DFT results

polar orthorhombic hafnia [Pca2₁, No. 29], V_O–Mg_Hf, charge +1, spin 1/2, on the O site with 3 Hf at a mean 2.10 Å, about C1 symmetry, nucleus: O with 1 Mg at 2.06 Å and 3 Hf at 2.10 to 2.21 Å, 2.86 Å from the atom with the most spin by HSE06 (remark: this charge is never the stable one; the electron may be partly the host's own) => ¹⁷O principal hyperfine coupling constant (smallest in magnitude) -0.03 MHz, ¹⁷O HFC principal value Aii (second largest in magnitude) 0.04 MHz, principal component of A(¹⁷O) with the largest absolute value -10.7 MHz, core spin-polarisation contribution to A_iso(¹⁷O) 2.73 MHz
α-Al2O3 [R-3c], Zn on Al's site next to Zn on Al's site, charge 0, spin 1, about Ci symmetry, nucleus: O with 3 Al at 1.83 to 1.94 Å and 1 Zn at 1.91 Å, 3.01 Å from the atom with the most spin, mean of 2 alike by HSE06 (remark: HSE06, which gave the structure, may spread the hole too far) => ¹⁷O principal hyperfine coupling constant (smallest in magnitude) 0.06 MHz, ¹⁷O HFC principal value Aii (second largest in magnitude) 0.17 MHz, principal component of A(¹⁷O) with the largest absolute value -11.1 MHz, core spin-polarisation contribution to A_iso(¹⁷O) 2.99 MHz